Simulation summary

r²SCAN predicts that In3PAsSb [C222] has a formation energy of -0.30 eV per atom.

HSE06 gives Rb3KCu4O4 [Imm2] a volume of 23.8 Å³ per atom.

PBEsol gives Zn6TiO8 [Fm-3m] (+1.5% uniaxial strain along [111], other dimensions held) a theoretical band gap of 1.34 eV.

PET-OMAD-S (machine-learned potential) predicts that Cs2PdSe2 [Immm] (remark: without LO-TO splitting) has a highest zone-center phonon frequency of 229 cm⁻¹.

PET-OMAD-S+D3(BJ) (machine-learned potential) predicts that InZn3GaSe6 [R3m] has a bulk modulus of 60 GPa.

PBEsol gives BeZn3S2Se2 [R3m] a lowest optical phonon at the zone centre (negative if imaginary) of 48.59 cm⁻¹, a mean electronic relative permittivity of 6.433, a long-wavelength refractive index (mean over directions) of 2.536 and a birefringence (extraordinary less ordinary index) of 0.015.

HSE06 predicts that WMo3 [Immm] (lattice fixed to that of TiMo3) (remark: without LO-TO splitting) has a highest zone-center phonon frequency of 280 cm⁻¹.

MS2 gives GaPOS3 [P1] a theoretical band gap of 3.53 eV.

evGW@r²SCAN gives RbLaSe2 [P-3m1] a theoretical smallest direct gap of 4.541 eV.

LDA predicts that NiAs-type aluminum phosphide [P6_3/mmc] (pressure: 2 GPa) has a density of states within about 0.2 eV of the Fermi level of 0.167 states/eV per atom and a mean Fermi velocity of 6.165 10⁵ m/s.

r²SCAN+rVV10 predicts that MgB [R-3m] has a volume of 12.6 Å³ per atom.

HSE06 gives Rh2Co3Ni [C2/m] (+2% uniaxial strain parallel to [001]) a density of states within about 0.2 eV of the Fermi level of 0.315 states/eV per atom, a spin polarisation near the Fermi level of -18.55 % and a largest spin moment on one atom of 2.305 μB.

r²SCAN predicts that InGaAl2P4 [P-42m] has a static dielectric constant of 10.7.

PBEsol gives In2BP3 [I-4m2] (-1.5% uniaxial strain parallel to [001]) a theoretical band gap of 0.17 eV.

PBE0 predicts that lanthanum yttrium oxide [P-6m2] has a theoretical smallest direct gap of 4.250 eV.

PBEsol gives Sr2K2AsPO8 [Amm2] a static dielectric constant of 12.0.

PBEsol gives RbTl3In4Se4 [Cm] (remark: doubtful: the cell and its end members may not have kept one structure) an energy of mixing from RbInSe and TlInSe in the Cmcm structure of -5.295 meV/atom.

HSE06 gives Ba2CoO3 [Immm] (remark: doubtful) a volume of 16.7 Å³ per atom.

r²SCAN gives ScInSe2 [R-3m] (remark: without LO-TO splitting) a highest zone-center phonon frequency of 269 cm⁻¹.

r²SCAN predicts that Cs2AgRhCl6 [Fm-3m] has a theoretical band gap of 1.01 eV.

r²SCAN gives Ag2ZnGeTe4 [I-42m] (remark: doubtful: two programs disagree under PBEsol) a lattice constant c of 12.96 Å.

PET-MAD-S 1.6 (machine-learned potential) predicts that Zr2AgIn [Cmmm] has a volume of 20.8 Å³ per atom.

AM05 predicts that ScHf4Ti [Amm2] has a density of states within about 0.4 eV of the Fermi level of 0.966 states/eV per atom.

r²SCAN gives LaAlSeS [Pm] a mean distance from Se to its nearest neighbour of 2.563 Å and a mean distance from S to its nearest neighbour of 2.424 Å.